Simulation summary

Task: estimate the DD-PBE0 on HSE06 geometries result for the (C$_\text{Si}$–Mg$_\text{Si}$) defect complex in 4H-SiC (4H polytype, charge +1, spin 3/2, on the hexagonal site of Si and the quasi-cubic site of Si, about Cs symmetry, nucleus: Si with 4 C at 1.87 to 1.88 Å, 1.87 Å from the atom with the most spin) (remark: the isotropic part lacks core polarization).
Answer: isotropic ²⁹Si hyperfine coupling a 9.47 MHz and axial ²⁹Si hyperfine coupling b (A∥ = a + 2b) 0.20 MHz